DFT results

Crystal; Space group; Method; Result
tetragonal HgZnGeS4; I-4, No. 82; r2SCAN shifted to the HSE06 gap; "n_o(589 nm) 2.70; refractive index at 589 nm for light polarized along c 2.67"
monoclinic zinc tin fluoride ZnSn2F6; C2/m, No. 12; r2SCAN+rVV10 shifted to the HSE06 gap; "RI at 589 nm (vibration direction 5° from a) 1.80; refractive index at 589 nm nearly normal to the ab plane 1.85; refractive index at 589 nm for light polarized along b 1.94"
orthorhombic C4H9O3ReS; P2_12_12_1, No. 19; r2SCAN+rVV10 shifted to the HSE06 gap; "real part of the refractive index for E ∥ a at 589 nm 1.89; refractive index at 589 nm for light polarized along b 1.85; refractive index at 589 nm for light polarized along c 2.02"
rhombohedral PaOI; R-3m, No. 166; r2SCAN+rVV10 shifted to the HSE06 gap; "n_o(589 nm) 2.81; refractive index at 589 nm for light polarized along c 1.60"
RbPuWO6; Imma; r2SCAN shifted to the HSE06 gap; "real part of the refractive index for E ∥ a at 589 nm 2.22; refractive index at 589 nm for light polarized along b 2.44; refractive index at 589 nm for light polarized along c 2.29"
monoclinic thallium plutonium titanium sulfide Tl3Pu2TiS6; C2/m, No. 12; r2SCAN shifted to the HSE06 gap; "refractive index at 589 nm nearly normal to the ab plane 2.86; refractive index at 589 nm for light polarized along b 3.58; RI at 589 nm (vibration direction 9° from a) 3.52"
monoclinic indium chromium fluoride In2CrF5; C2/m, No. 12; r2SCAN+U+rVV10 shifted to the HSE06 gap; "refractive index at 589 nm for light polarized along b 2.00; n(589 nm) at 12° from c 2.15; RI at 589 nm (vibration direction 22° from a) 2.29"
monoclinic rubidium lithium lead oxide RbLiPbO3; P2_1/m, No. 11; r2SCAN shifted to the HSE06 gap; "RI at 589 nm (vibration direction 27° from a) 1.90; refractive index at 589 nm for light polarized along b 2.03; n(589 nm) at 47° from c 2.06"
rhombohedral PaSbH2; R-3m, No. 166; r2SCAN shifted to the HSE06 gap with spin–orbit coupling; "n_o(589 nm) 3.84; refractive index at 589 nm for light polarized along c 4.69"
C6H2Cl3NO2; P-1; r2SCAN+rVV10 shifted to the HSE06 gap; "RI at 589 nm (vibration direction 37° from a) 1.73; n(589 nm) at 53° from c 1.94; n(589 nm) at 39° from c 2.14"
tetragonal Cs2AtBr7; I4/mmm, No. 139; r2SCAN shifted to the HSE06 gap with spin–orbit coupling; "n_o(589 nm) 3.37; refractive index at 589 nm for light polarized along c 3.96"
triclinic C2H9B3Cl2N4; P-1, No. 2; r2SCAN+rVV10 shifted to the HSE06 gap; "refractive index n at 45° from [010] (λ = 589 nm) 1.63; RI at 589 nm (vibration direction 43° from a) 1.64; n(589 nm) at 19° from c 1.70"
tetragonal rubidium potassium osmium oxide RbK2OsO4; I-4m2, No. 119; r2SCAN shifted to the HSE06 gap; "n_o(589 nm) 2.09; refractive index at 589 nm for light polarized along c 1.70"
triclinic Ba2Se3S; P1, No. 1; r2SCAN+rVV10 shifted to the HSE06 gap; "refractive index at 589 nm normal to the ab plane 2.25; RI at 589 nm (vibration direction 21° from a) 2.47; refractive index n at 6° from [010] (λ = 589 nm) 3.91"
triclinic C18H14FNO3S; P-1, No. 2; r2SCAN+rVV10 shifted to the HSE06 gap; "n(589 nm) at 52° from c 1.72; refractive index n at 39° from [010] (λ = 589 nm) 1.80; n(589 nm) at 39° from c 1.90"
Pb2CuO2Cl2; I4/mmm; r2SCAN+rVV10 shifted to the HSE06 gap; "n_o(589 nm) 2.64; refractive index at 589 nm for light polarized along c 2.25"